First-principles data

V₆MoAl (space group Amm2), nickel on the aluminum site, 1-in-4 replacement by r²SCAN => lattice constant a 4.208 Å, lattice constant b 6.042 Å, lattice constant c 8.523 Å, mean distance from the doped site to its 14 nearest neighbours 2.764 Å, change in volume per atom -1.146 %
chalcopyrite copper gallium disulfide, rhodium on the copper site, 1-in-8 replacement by HLE16 => theoretical gap between filled and empty levels 0.000 eV
RhGa₃ (100) surface (space group P4₂/mnm), film 12.9 angstroms in thickness by r²SCAN => surface energy 1.44 J/m2
BeSe, sheet by HSE06 => ionization energy 6.34 eV